[r²SCAN] Mg2RuZn3 [R-3m]: shear modulus = 49 GPa, Young modulus = 127 GPa
[r2SCAN+rVV10] LaAg3Sb2S6 [R3]: shear modulus = 9 GPa, Young modulus = 25 GPa
[r2SCAN+rVV10] SrAg2Sn2Cl8 [Pnn2]: shear modulus = 5 GPa, Young modulus = 14 GPa
[r²SCAN] Pt2Si3 [Pnma]: shear modulus = 81 GPa, Young modulus = 209 GPa